Task: estimate the r2SCAN result for a Ga atom (bonded to 5 O; 3.54 Å from the defect) at an O vacancy (charge +2; the missing O was bonded to 1 In and 2 Ga; nearest metals In at 2.3 Å, Ga at 2.5 Å, Ga at 2.9 Å, Ga at 3.1 Å and Ga at 3.3 Å) in non-crystalline In-Ga oxide of metal composition In:Ga = 1:5 (remark: not checked against measurements; a learned potential made the glass; includes a lasting rearrangement of the glass; without the cell's charged background, about 0.2 eV higher per unit of positive charge; with the core hole its sign may differ).
Answer: initial-state Ga 1s binding-energy shift (relative to its element's mean in the defect-free film) -0.28 eV and initial-state Ga 1s binding-energy shift (relative to the same atom without the defect) -0.18 eV

Q: What does r2SCAN give for a Ga atom (bonded to 5 O; 3.50 Å from the defect) at interstitial H (charge -1; as H on metal; nearest metals Ga at 1.6 Å, In at 1.9 Å, Ga at 2.9 Å, In at 3.3 Å and Ga at 3.4 Å) in a-InGaZnO (In:Ga:Zn = 2:3:1) (remark: not checked against measurements; a learned potential made the glass; usually not the lowest form at this charge; includes a lasting rearrangement of the glass; without the cell's charged background, about 0.2 eV higher per unit of positive charge; with the core hole its sign may differ)?
A: The initial-state Ga 1s binding-energy shift (relative to its element's mean in the defect-free film) is -0.34 eV and the initial-state Ga 1s binding-energy shift (relative to the same atom without the defect) is 0.06 eV.